{"formula": "Ti2CN", "sg": "P4/mmm", "xc": "DFT-r2SCAN", "phonon-limited resistivity at 300 K along the best direction in r2SCAN, with any correction for spin-orbit coupling [μΩ cm]": 13.68}
{"formula": "SrNiAl3", "sg": "I4mm", "case": "spin-orbit: if heavy", "xc": "DFT-r2SCAN", "phonon-limited resistivity at 300 K along the best direction in r2SCAN, with any correction for spin-orbit coupling [μΩ cm]": 15.30, "ratio of the highest to the lowest resistivity by direction in r2SCAN, with any correction for spin-orbit coupling": 1.06, "phonon-limited resistivity at 77 K by Ziman's formula [μΩ cm]": 2.21, "rise of the phonon-limited resistivity with temperature at 300 K in r2SCAN, with any correction for spin-orbit coupling [% per K]": 0.372, "Drude lifetime of the electrons at 300 K in r2SCAN, with any correction for spin-orbit coupling [fs]": 11.3, "plasma energy in r2SCAN, with any correction for spin-orbit coupling [eV]": 5.27}
{"formula": "Cr4C3N", "sg": "P-6m2", "case": "spin-orbit: if heavy", "xc": "DFT-r2SCAN", "phonon-limited resistivity at 300 K along the best direction in r2SCAN, with any correction for spin-orbit coupling [μΩ cm]": 5.68, "ratio of the highest to the lowest resistivity by direction in r2SCAN, with any correction for spin-orbit coupling": 1.69, "phonon-limited resistivity at 77 K by Ziman's formula in r2SCAN, with any correction for spin-orbit coupling [μΩ cm]": 0.14, "rise of the phonon-limited resistivity with temperature at 300 K in r2SCAN, with any correction for spin-orbit coupling [% per K]": 0.561, "Drude lifetime of the electrons at 300 K in r2SCAN, with any correction for spin-orbit coupling [fs]": 52.3, "plasma energy in r2SCAN, with any correction for spin-orbit coupling [eV]": 3.46}
{"formula": "CoScB2", "sg": "Pnma", "case": "spin-orbit: if heavy", "xc": "DFT-r2SCAN", "phonon-limited resistivity at 300 K along the best direction in r2SCAN, with any correction for spin-orbit coupling [μΩ cm]": 41.34, "ratio of the highest to the lowest resistivity by direction in r2SCAN, with any correction for spin-orbit coupling": 2.09, "phonon-limited resistivity at 77 K by Ziman's formula in r2SCAN, with any correction for spin-orbit coupling [μΩ cm]": 4.32, "rise of the phonon-limited resistivity with temperature at 300 K in r2SCAN, with any correction for spin-orbit coupling [% per K]": 0.437, "Drude lifetime of the electrons at 300 K [fs]": 26.1, "plasma energy in r2SCAN [eV]": 1.82}